## B interstitial located at the Sigma 5 (210)[001] symmetric tilt boundary in fluorite NiSi₂, 1.30 nm² per solute atom
r2SCAN results
remark: not checked against measurements
interstitial segregation energy from bulk NiSi₂ at the lowest-energy segregation site (negative if exothermic): -3.67 eV

## interstitial H at the metastable form of the coincidence interface of Si-terminated NiSi2(111) with O-terminated α-quartz SiO2(0001), one solute atom per 0.88 nm², matched at 7:4 surface cells, rotated by 19.1°, SiO2 strained by 2.4% and 2.4%
PBEsol results
remark: not checked against measurements; an idealized interface, with no sites tried inside the SiO2; the partner has distorted; the clean interface may be only metastable
interstitial segregation energy from bulk NiSi₂ at the lowest-energy segregation site (negative if exothermic): -1.57 eV

## interstitial F at the coincidence interface of Si-terminated NiSi2(111) with Ti-terminated TiN(111), areal solute density 1/0.88 nm⁻², commensurate 7:12 surface cells, θ = 10.9°, ε(TiN) = -2.8%, -2.8%
PBEsol results
remark: not checked against measurements; an idealized interface, with no sites tried inside the TiN
interstitial segregation energy from bulk NiSi₂ at the lowest-energy segregation site (negative if exothermic): -2.08 eV